Computed values

Within r2SCAN, BaAl2O4 (barium aluminate) (Ama2, No. 40) (+2% equibiaxial strain in (001)) is found to have a static dielectric constant ε0 of 11.6. Within r2SCAN, LuNbO4 (lutetium niobate) (P2/c, No. 13) is found to have a static dielectric constant ε0 of 17.7. Experimentally, LuNbO4 (C2/c) has a static permittivity of 17.4 (ceramic, microwave frequency (GHz)).